Zn4HfSnO8 [P2/m] / SevenNet-l3i5 (machine-learned potential) / cell volume per atom 12.1 Å^3/atom
KGaHg2 [F-43m] / PET-MAD-S 1.6 (machine-learned potential) / cell volume per atom 26.1 Å^3/atom
HfTiVN3 [P3m1], -0.8% (10-10) biaxial strain / r2SCAN / cell volume per atom 9.9 Å^3/atom
La2TiRuO6 [P4/mmm] / PBE / cell volume per atom 12.4 Å^3/atom
AlInGa4As6 [Cm], +3.6% (001) biaxial strain / PBE+D3(BJ) / cell volume per atom 25.2 Å^3/atom
WIrCoAl [P4mm] / SevenNet-0 (machine-learned potential) (remark: doubtful: it relaxed to a cell whose proportions differ from the given one's by over 8%) / cell volume per atom 13.6 Å^3/atom
AuInSn2 [P-3m1] / PET-OMat-S (machine-learned potential) / cell volume per atom 28.5 Å^3/atom
MgSnN2 [R3m] / PBE / cell volume per atom 14.4 Å^3/atom